Computed values

[LDA] Cd5ZnS5Te (P3m1, no. 156), neutral interstitial zinc, 36-atom cell: theoretical HOMO-LUMO energy gap ΔE_HL = 0.069 eV